r²SCAN predicts that an O atom (bonded to 2 In, 1 Ga and 1 Zn; to 1 In, 1 Ga and 1 Zn without the defect; 3.75 Å from the defect) at interstitial H (charge -1; as a hydroxyl; nearest metals Zn at 2.5 Å, Ga at 2.5 Å, In at 2.6 Å, In at 2.7 Å and Zn at 3.0 Å) in low-density amorphous InGaZnO4 (5.24 g/cm³) (remark: not checked against measurements; a learned potential made the glass; metals trap two of the electrons, and in HSE06 such forms are almost never as stable as charge +1; includes a lasting rearrangement of the glass; without the cell's charged background, about 0.2 eV higher per unit of positive charge; with the core hole its sign may differ) has an O 1s binding energy shift without final-state effects, relative to the O average in the defect-free film of 0.02 eV and a ΔEB(O 1s, initial state) with respect to the same site in the defect-free cell of 0.43 eV.